[r2SCAN] melt-quenched amorphous InGaZnO₄ (quench rate 270 K/ps), Ga atom (neighbours O at 1.83, 1.88 and 1.96 Å; H at 1.52 Å; nearest metal In at 3.08 Å; 1.52 Å from the defect) at an O vacancy holding two H (charge 0; as two H on metals; the missing O was bonded to 2 In and 1 Ga; nearest metals Ga at 1.8 Å, In at 2.3 Å, Zn at 2.8 Å, In at 2.9 Å and Zn at 3.5 Å) (remark: not checked against measurements; a learned potential made the glass; includes a lasting rearrangement of the glass; with the core hole its sign may differ): initial-state Ga 1s core-level binding energy shift relative to the Ga average in the defect-free film = 0.02 eV, initial-state Ga 1s core-level binding energy shift relative to the same atom in the defect-free structure = -0.35 eV